A (110) slab of Pd-Al compound PdAl2 [Fm-3m, cubic] (6.2-Å-thick slab) was studied in HSE06, where its work function equals 4.5 eV.

A neutral gallium antisite on the platinum site (site 2 of 3) in La-Sc-Pt-Ga compound La2ScPt4Ga3 [P-4m2, tetragonal] (30-atom simulation cell, with respect to the elemental phases) was studied in MACE-MPA-0 (machine-learned potential), where its defect formation energy equals 0.9 eV.

Within PBEsol+DMFT, indium replacing aluminum in MnAlSi (manganese aluminum silicide) [P4/nmm, tetragonal] (site fraction 1/8) is found to have a long-time d-shell moment in the paramagnet (maximum over sites) of 1.901 μ_B and a largest instantaneous d-electron local moment of 2.537 μ_B.

the Mg-Al compound Mg5Al9 [R-3m, rhombohedral] was studied in HSE06, where its electronic DOS in a window of about ±0.4 eV centered on the Fermi energy equals 0.363 states/eV per atom.

Fe3Pt2Pd [P4/mmm] was studied in PBEsol, where its ΔE_f equals -0.1 eV atom⁻¹.

Within HSE06, chlorine replacing oxygen (next to 1 Cr and 2 Sc) in Sc2IrCrO8 (scandium iridium chromium oxide) [Cmmm, orthorhombic] (6.25% Cl doping) is found to have a total spin moment per cell of 6.996 μ_B and a largest single-site spin moment (m_max) of 2.057 μ_B.

MgHf5N6 (magnesium hafnium nitride) [C2/m, monoclinic] was studied in PET-OMAD-S (machine-learned potential), where its lowest optical-branch frequency at the BZ center (negative for an imaginary mode) equals 127.6 cm-1.

Within r2SCAN, a neutral Ge-on-Si antisite (next to 2 Ge and 2 Sn) in SnGe4Si [P1] (24-atom cell) is found to have a mean outward displacement of first-shell atoms from the defect site of 0.031 Å and a largest displacement of a host atom of 0.040 Å.